Formula & System & Theory & Remark & Activation energy for reaction out of the adsorbed state from the Arrhenius equation at 400 °C [eV] & log10 of the forward rate constant from the adsorbed state (s⁻¹) at 400 °C & log10 of the reverse rate constant in s⁻¹ at 400 °C & log10 of the reaction probability per surface collision at 400 °C \\
\hline
amorphous SiO$_{2}$ with 4.1×10¹⁴ OH/cm² & reaction [C2H5O]* + MoF6 → F* + [C2H5O]MoF5 at a full inhibitor layer of ethanol (bound by EtOH + OH* → C2H5O* + H2O; 3.4 per nm²), 1.45 nm² surface unit cell, gas-phase pressure of 10 Pa & transition-state theory on rev-vdW-DF2//r2SCAN+rVV10 & not checked against measurements; one patch of a glass that a learned potential made; the slab has a lower form; with estimated vibrations & 0.90 & 4.5 & 1.0 & -9.6 \\